{"compound": "Zr₃Ni₂Ga", "space_group": "P4/mmm", "method": "DFT-PBEsol", "incompressibility [GPa]": 135}
{"compound": "MgCu3B", "space_group": "Pm-3m", "method": "MACE-MPA-0 (machine-learned potential)", "incompressibility [GPa]": 99}
{"compound": "CoNiGe₂Si₂", "space_group": "R3̄m", "method": "PET-OMat-S (machine-learned potential)", "incompressibility [GPa]": 140}
{"compound": "Sr₂AgAuPd₂Si₄", "space_group": "C222", "method": "DFT-PBEsol", "incompressibility [GPa]": 101}
{"compound": "CrB-type ZrAl", "space_group": "Cmcm", "method": "DFT-r2SCAN", "incompressibility [GPa]": 114}
{"compound": "SrLaAg₂Bi₂", "space_group": "P3̄m1", "method": "PET-MAD-S 1.6 (machine-learned potential)", "incompressibility [GPa]": 43}
{"compound": "BaMg₂Au", "space_group": "Cmcm", "method": "DFT-PBEsol", "incompressibility [GPa]": 35}
{"compound": "CrNi₅", "space_group": "P4/mmm", "method": "MACE-MPA-0 (machine-learned potential)", "incompressibility [GPa]": 212}